formula	case	method	remark	result
the reaction SiH4* → SiH3* + H* on Co/Si-terminated CoSi(100) precovered with 3.4 CO per nm²	1.17 nm² cell	RPBE//rev-vdW-DF2	not checked against measurements; it may split as it lands	reaction energy with each species adsorbed separately -0.19 eV
reaction Ir(CH2CHCHCH)(Cp)* → Ir(Cp)* + CH2CHCHCH* on Ir(100)	-	r2SCAN+rVV10//rev-vdW-DF2	this method puts whole depositions too far uphill	reaction energy with each species adsorbed separately -0.88 eV
elementary step RuCl2(CO)2* → RuCl(CO)2* + Cl* at the Al/Ru-terminated (110) surface of RuAl	-	rev-vdW-DF2	this method puts whole depositions too far uphill	reaction energy with each species adsorbed separately -0.05 eV
fluorinated (-111)-oriented slab of monoclinic HfO2 with 18.3 × 10¹⁴ fluorine atoms per cm²	ligand transfer F* + CH3COOH → CH3COO* + HF, which hands CH3COO to a top Hf atom (originally bonded to 5 F and 3 O), cell area 1.31 nm²	r2SCAN+rVV10	not checked against measurements; other bonds change too; the starting site has a lower form; the surface is metastable, as it has a lower form	energy of the adsorbed products relative to the separated reactants, before desorption -0.67 eV
uncovered Pt(111) surface	reaction MoOCl4 → MoOCl3* + Cl* (dissociative adsorption), surface supercell of 1.07 nm²	rev-vdW-DF2//r2SCAN+rVV10	not checked against measurements; its electronic state is in doubt; the path was followed in a higher electronic state	reaction energy with the separated reactants as the zero of energy, to the product -2.17 eV
elementary step AlH(CH3)2* → AlH(CH3)* + CH3* on Al3Sc(111) (Al/Sc termination) precovered with 8.6 CH3 per nm²	A = 1.16 nm²	rev-vdW-DF2	this method puts whole depositions too far uphill; the layer rearranges into a higher form than its reference, and a lower one may exist	reaction energy with each species adsorbed separately 1.04 eV
uncovered Co(0001) surface	reaction Me* + H* → CH4 (ligand's removal by adsorbed hydrogen; following CH4 → Me* + H*), surface supercell of 0.84 nm²	r2SCAN+rVV10	not checked against measurements	net reaction energy to the desorbed, separated products 0.51 eV; reaction energy to the adsorbed products, before desorption 0.36 eV; energy of desorption of the gaseous product 0.15 eV
I-loss step SiIN(C(CH3)(NCH3))(CH3)* → SiN(C(CH3)(NCH3))(CH3)* + I* on the mixed Ni/Si-terminated NiSi(010) slab (axes b < a < c)	-	r2SCAN+rVV10//rev-vdW-DF2	not checked against measurements	reaction energy with each species adsorbed separately -0.32 eV
clean Si0.75Ge0.25(001)-2×1, strained to the lattice of Si (−1.0%)	reaction N (adatom) + Si (top layer) → N (top layer) + Si (adatom) (an adatom's exchange into the top layer), 2.36 nm² cell	RPBE//r2SCAN+rVV10	not checked against measurements; one random arrangement of the alloy	reaction energy (ΔE_rxn) 0.52 eV; ΔE to the best-site product found 0.34 eV
β-Si3N4(0001) with surface densities of 6.0 NH2/nm² and 6.0 NH/nm²	etch step (*N)2(*NH)Si(NH2) + HCl(g) + H2O(g) → (*N)2(*NH)SiCl + H2O(g) + NH3(g) (HCl replacing NH2, with H2O as the proton's relay), cell area 1.50 nm²	ωB97M-V//r2SCAN+rVV10	not checked against measurements	ΔE (separated reactants → separated products) -0.46 eV; energy of the adsorbed products relative to the separated reactants, before desorption -1.17 eV; total desorption energy of both volatile products 0.71 eV
MgF2(110)	ligand transfer F* + BCl3 → Cl* + BFCl2, which hands Cl to a top Mg atom (originally bonded to 5 F; already with 1 Cl in place of as many F), 1.58 nm² cell	RPBE//r2SCAN+rVV10	not checked against measurements; the product has a lower form	ΔE (separated reactants → separated products) 0.68 eV; ΔE_des of the gaseous product -0.11 eV
ZrI* → Zr* + I* on Al-terminated D0₂₃-ZrAl3(110)	-	RPBE//rev-vdW-DF2	this method puts whole depositions too far uphill	reaction energy with each species adsorbed separately 0.69 eV